Task: estimate the r2SCAN+rVV10 result for the etch step (*O)3Si(OSi(CH3)3) + HF(g) + HF(g) → (*O)2SiF(OSi(CH3)3) + *OH + HF(g) (HF breaking the Si-O back bond, with a second HF as the proton's relay) on amorphous SiO₂ bearing 2.1 trimethylsiloxy groups and 2.1 OH groups per nm² (Si site with initial Si-O bond lengths of 1.60, 1.60, 1.66 and 1.66 Å, cleavage of the 1.66 Å bond, 1.45 nm² surface cell) (remark: one patch of a glass that a learned potential made; one site of one small amorphous model; the reference surface relaxed to a lower form).
Answer: product Si-F bond length (new bond) 1.60 Å and product O-H bond length (new bond) 0.96 Å

Q: What does ωB97X-D3(BJ) give for the reaction of Al(CH₃O)(CH₃)₂ with CH₃OH to form Al(CH₃O)₂(CH₃) and CH₄ in the gas phase?
A: The ΔSr(T = 298 K, P = 1 bar) is -27.1 J/(mol K) and the reaction zero-point energy change ΔE_ZPE is 0.8 kJ mol⁻¹.

Q: What does HSE06 on r2SCAN geometries give for an O atom (bonded to 3 In and 1 Zn; 3.33 Å from the defect) at an O vacancy holding one H (charge +1; as H on metal; the missing O was bonded to 1 Ga and 2 Zn; nearest metals Ga at 1.8 Å, Zn at 1.9 Å, Zn at 2.1 Å, Zn at 2.9 Å and Ga at 3.3 Å) in amorphous oxide with a metal composition of In:Ga:Zn = 2:1:3 (remark: such values missed their lab check; a learned potential made the glass)?
A: The C_Q(¹⁷O) is 3.63 MHz.

Task: estimate the hybrid DFT (HSE06) result for the Ag_Al defect in Al₇BN₈ [Cm] (ordered alloy, Wyckoff position 4b, coordinated by 4 N at an average distance of 1.90 Å) (remark: less sure for a partly filled d or f shell; the host's gap may be too narrow).
Answer: (2+/0) thermodynamic transition level above the valence band edge 1.24 eV, (2+/0) thermodynamic transition level below the conduction band edge 3.81 eV, acceptor ionization energy (0/-) 1.69 eV, (0/-) thermodynamic transition level below the conduction band edge 3.36 eV, (-/2-) thermodynamic transition level above the valence band edge 2.20 eV and (-/2-) thermodynamic transition level below the conduction band edge 2.84 eV

Task: estimate the PBE0-D3(BJ)//ωB97X-D3(BJ) result for the gas-phase dissociative ionization e⁻ + BMe2(SiMe3) → BMe2⁺ + SiMe3 + 2 e⁻ (remark: not checked against measurements).
Answer: thermochemical threshold at 0 K 9.55 eV

Task: estimate the LAK on r2SCAN geometries result for a Ga atom (bonded to 5 O; 3.13 Å from the defect) at interstitial H (charge -1; as a hydroxyl; nearest metals Ga at 2.3 Å, Ga at 2.4 Å, In at 2.7 Å, In at 2.8 Å and In at 3.0 Å) in amorphous In-Ga-Zn oxide (In:Ga:Zn = 2:3:1) (remark: such values missed their lab check; a learned potential made the glass; metals trap two of the electrons, and in HSE06 such forms are almost never as stable as charge +1; includes a lasting rearrangement of the glass).
Answer: ⁷¹Ga quadrupole coupling constant (C_Q) 10.2 MHz

Q: What does hybrid DFT (HSE06) give for F on O's site next to a vacancy of O in α-Al2O3 [R-3c] (net spin 0 μB at charge -1 and 1 μB at charge -2) (remark: the same atoms are lower as another defect; such energies were too low in their lab check)?
A: The vertical photoionization energy for electron emission from charge state -2 is 1.64 eV and the Eem^vert (h⁺ capture, initial q = -2) is 6.47 eV.

Task: estimate the HSE06 ΔSCF on r2SCAN geometries result for an O atom (neighbours Ga at 1.82 Å (which has 4 O), In at 2.17 Å (6 O), Ga at 2.24 Å (5 O); 3.92 Å from the defect) at an O vacancy (charge +2; the missing O was bonded to 2 Ga and 1 Zn; nearest metals Ga at 2.2 Å, Zn at 2.5 Å, Ga at 2.9 Å, Ga at 3.0 Å and Ga at 3.2 Å) in amorphous oxide with a metal composition of In:Ga:Zn = 1:4:1 (remark: not checked against measurements; a learned potential made the glass; includes a lasting rearrangement of the glass; without the cell's charged background, about 0.2 eV higher per unit of positive charge).
Answer: O 1s chemical shift in binding energy, referenced to the average of all O sites in the defect-free film -0.52 eV

Task: estimate the PBE0-D3(BJ) on r2SCAN+rVV10 geometries result for the reaction Hf-O + H2 → Hf-H + H-O of one molecule with one Hf-O bond in amorphous Hf2Si2O5N2 (at one 2.11 Å bond picked for a low product, with the attacked Hf bonded to 4 O and 2 N, and the leaving O to 3 Hf at angles of 91° and 122° to the bond) (remark: a learned potential made the glass).
Answer: calculated gamma-point energy gap of the simulation cell before exposure to the molecule 4.85 eV, calculated Eg(Γ) of the cell in the reactant complex 4.95 eV, calculated Eg(Γ) at the transition state 4.97 eV and calculated Γ-point band gap of the product supercell 4.91 eV

Task: estimate the r2SCAN on r2SCAN+rVV10 geometries result for a surface F atom (bonded to Si, and to Hf of the adsorbate; 0.1 Å above the adsorbate-free surface's top heavy atom) beside intact adsorbed HfCp(NMe2)3 on F–Si(100)(2×1) with one Si–F bond per dimer atom (adsorbed at a surface density of 0.85 × 10¹⁴ per cm²) (remark: partly dissociated, with a bond stretched by over 18%; at best metastable, as a reacted form is lower).
Answer: ground-state q_Bader(F) -0.86 e and q_Bader(F) with the core hole (hole charge included) -0.10 e

Q: What does RPBE//rev-vdW-DF2 give for the reaction Hf(N(CH3)2)3(Cp)* + H* → Hf(N(CH3)2)2(Cp)* + HN(CH3)2* on Hf/N-terminated HfN(100) (remark: this method puts whole depositions too far uphill)?
A: The reaction energy at infinite separation of the adsorbed species is -0.84 eV.

Q: What does DFT (r2SCAN) give for the O interstitial near the interfaces of a HfO₂/SiO₂/Si(110) gate stack (SiO₂/Si(110) interface 1 (upper Si face), 0.7 Å into the a-SiO₂, bound to 2 Si in the 0 charge state and 2 Si in the -2 state) (remark: one site in one model; its rebonding leaves an atom further out short of a bond; the defect moves or rebonds away from this site; its depth differs with its charge; the same calculation in HSE06 missed its lab check)?
A: The defect effective U parameter centered on charge state -1 is -2.80 eV.